DFT results

PET-OMat-S (machine-learned potential) predicts that spinel Y2CdS4 in Fd-3m, no. 227 (+3% biaxial strain in the (001) plane) has a total energy per atom referenced to zero strain of 10.27 meV/atom and an average in-plane stress (tensile positive) of 2.115 GPa.
GGA-PBEsol gives In4GaAlSb6 in Cm, no. 8 (+2% uniaxial strain along [100]) a total energy per atom referenced to zero strain of 1.834 meV/atom and a uniaxial tensile stress (negative in compression) of 0.931 GPa.
MACE-MPA-0 (machine-learned potential) predicts that cubic double perovskite Sr2CrReO6 (-0.5% biaxial strain in the (001) plane) has a total energy per atom referenced to zero strain of 0.520 meV/atom and an average in-plane stress (tensile positive) of -1.362 GPa.
r²SCAN predicts that Ca3WO6 in R-3, no. 148 (+1% biaxial strain in the (0001) plane) has a total energy per atom referenced to zero strain of 1.470 meV/atom and an average in-plane stress (tensile positive) of 1.845 GPa.
PBE+D3(BJ) gives VAsO5 in Pmn21 (-1.5% biaxial strain in the (001) plane) a total energy per atom referenced to zero strain of 1.412 meV/atom and an average in-plane stress (tensile positive) of -0.918 GPa.
GGA-PBEsol predicts that w-BN in P63mc, no. 186 (+1.5% biaxial strain in the (10-10) plane) has a total energy per atom referenced to zero strain of 8.194 meV/atom and an average in-plane stress (tensile positive) of 14.61 GPa.
PET-OMat-S (machine-learned potential) gives InGaAlN3 in Cm, no. 8 (-1% biaxial strain in the (001) plane) a total energy per atom referenced to zero strain of 2.345 meV/atom and an average in-plane stress (tensile positive) of -2.988 GPa.
GGA-PBEsol gives delafossite-type CuTaN2 (+1.2% biaxial strain in the (0001) plane) a total energy per atom referenced to zero strain of 3.697 meV/atom and an average in-plane stress (tensile positive) of 4.586 GPa.
PET-OMat-S (machine-learned potential) predicts that HfZrTi2Si4 in Pm, no. 6 (+0.5% biaxial strain in the (001) plane) has a total energy per atom referenced to zero strain of 0.665 meV/atom and an average in-plane stress (tensile positive) of 1.302 GPa.
PET-MAD-S 1.6 (machine-learned potential) gives Si4Ge3C in P-43m, no. 215 (-1.5% biaxial strain in the (001) plane) a total energy per atom referenced to zero strain of 4.586 meV/atom and an average in-plane stress (tensile positive) of -2.740 GPa.
PBE+D3(BJ) predicts that GeS2 in P42/nmc, no. 137 (-4.5% biaxial strain in the (001) plane) has a total energy per atom referenced to zero strain of 40.84 meV/atom and an average in-plane stress (tensile positive) of -7.054 GPa.
MACE-MPA-0 (machine-learned potential) gives InCo3BiS2 in R-3m, no. 166 (+3% biaxial strain in the (0001) plane) a total energy per atom referenced to zero strain of 12.63 meV/atom and an average in-plane stress (tensile positive) of 3.865 GPa.
PET-OMAD-S (machine-learned potential) predicts that a sheet of Ge5SiP6 (+4.8% biaxial strain in its plane) has a total energy per atom referenced to zero strain of 38.60 meV/atom and an average in-plane stress (tensile positive) of 3.700 N/m.
PET-OMAD-S (machine-learned potential) predicts that TiVSi4 in F222, no. 22 (-1% biaxial strain in the (100) plane) has a total energy per atom referenced to zero strain of 3.367 meV/atom and an average in-plane stress (tensile positive) of -4.101 GPa.
PBE+D3(BJ) predicts that W2O3S3 in Cmm2, no. 35 (-0.5% uniaxial strain along [010]) has a total energy per atom referenced to zero strain of 0.063 meV/atom and a uniaxial tensile stress (negative in compression) of -0.129 GPa.
SevenNet-0 (machine-learned potential) gives ZnSiSb2 in P3m1, no. 156 (+3.6% uniaxial strain along [0001]) a total energy per atom referenced to zero strain of 5.974 meV/atom and a uniaxial tensile stress (negative in compression) of 1.857 GPa.
GGA-PBEsol gives Ge5SiN8 in I-4 (+2.4% biaxial strain in the (001) plane, other dimensions held) a total energy per atom referenced to zero strain of 16.76 meV/atom and an average in-plane stress (tensile positive) of 10.06 GPa.
PET-OMat-S (machine-learned potential) gives Ca3Mg3Gd2 in R-3m, no. 166 (+2.4% biaxial strain in the (0001) plane) a total energy per atom referenced to zero strain of 7.915 meV/atom and an average in-plane stress (tensile positive) of 1.665 GPa.
PBE+D3(BJ) gives WMoS3Se in P3m1, no. 156 (-4.5% biaxial strain in the (0001) plane) a total energy per atom referenced to zero strain of 68.67 meV/atom and an average in-plane stress (tensile positive) of -14.76 GPa.
r²SCAN predicts that BaCdBiF in P4/nmm (+1% uniaxial strain along [001]) has a total energy per atom referenced to zero strain of 0.243 meV/atom and a uniaxial tensile stress (negative in compression) of 0.286 GPa.
r²SCAN predicts that ordered Al0.25In0.75N in Cm, no. 8 (-1.5% biaxial strain in the (010) plane) has a total energy per atom referenced to zero strain of 5.685 meV/atom and an average in-plane stress (tensile positive) of -4.074 GPa.
PET-MAD-S 1.6 (machine-learned potential) predicts that Hf2AuCuSi4 in P-4m2, no. 115 (+0.8% biaxial strain in the (110) plane) has a total energy per atom referenced to zero strain of 1.560 meV/atom and an average in-plane stress (tensile positive) of 1.971 GPa.
Stillinger-Weber (force field) gives ZnHgSTe in Pmm2, no. 25 (+3% shear strain between [100] and [001]) a total energy per atom referenced to zero strain of 2.057 meV/atom and a τ of 0.831 GPa.
PET-OMAD-S (machine-learned potential) predicts that cubic LaAlO3 in Pm-3m, no. 221 (-2% uniaxial strain along [110]) has a total energy per atom referenced to zero strain of 4.907 meV/atom and a uniaxial tensile stress (negative in compression) of -7.423 GPa.
GGA-PBE predicts that ordered NiGe0.125Si0.875 in Pm, no. 6 (+3.6% uniaxial strain along [001]) (remark: doubtful) has a total energy per atom referenced to zero strain of 5.770 meV/atom.
MACE-MPA-0 (machine-learned potential) predicts that Ni2GaBi in Pmn21, no. 31 (-1.6% biaxial strain in the (001) plane) has a total energy per atom referenced to zero strain of 2.053 meV/atom and an average in-plane stress (tensile positive) of -1.243 GPa.
PET-OMat-S (machine-learned potential) predicts that ordered Hf0.5Zr0.5O2 in Pmmn, no. 59 (+1.6% biaxial strain in the (001) plane) has a total energy per atom referenced to zero strain of 9.777 meV/atom and an average in-plane stress (tensile positive) of 8.343 GPa.
MACE-MPA-0 (machine-learned potential) gives cuprite Cu2O (+2.4% biaxial strain in the (110) plane, other dimensions held) a total energy per atom referenced to zero strain of 10.22 meV/atom and an average in-plane stress (tensile positive) of 4.846 GPa.
GGA-PBE gives BaCa2PbO in P4/mmm (+0.5% biaxial strain in the (100) plane) a total energy per atom referenced to zero strain of 0.241 meV/atom and an average in-plane stress (tensile positive) of 0.359 GPa.
PET-OMat-S (machine-learned potential) predicts that a sheet of HgGaSSe (+2% biaxial strain in its plane) has a total energy per atom referenced to zero strain of 4.597 meV/atom and an average in-plane stress (tensile positive) of 1.222 N/m.
MACE-MPA-0 (machine-learned potential) gives Ta3Nb3CN5 in Cm, no. 8 (-0.8% biaxial strain in the (001) plane) a total energy per atom referenced to zero strain of 2.726 meV/atom and an average in-plane stress (tensile positive) of -5.077 GPa.
PET-OMat-S (machine-learned potential) gives IrMoO5 in Amm2 (-2.4% biaxial strain in the (001) plane, other dimensions held) a total energy per atom referenced to zero strain of 27.37 meV/atom and an average in-plane stress (tensile positive) of -14.64 GPa.